Calculated properties

PET-MAD-S 1.6 (machine-learned potential) gives a neutral B vacancy in orthorhombic OsB2 in Pmmn (24-atom cell, B-rich) a formation energy of 1.42 eV.